DFT results

Formula; Space group; Case; Theory; Result
SnGeSe4; -; In_Ge defect in a sheet, 25% In; GGA-PBE; "thickness d from the bottommost to the topmost atom 3.255 Å; average distance from the dopant site to its 6 nearest neighbors 2.780 Å; ΔA_atom/A_atom 0.580 %"
MoSnS4; P-6m2; Cl_S defect (next to 3 Sn), 6.25% Cl; PBE+D3(BJ); theoretical HOMO-LUMO gap 0.000 eV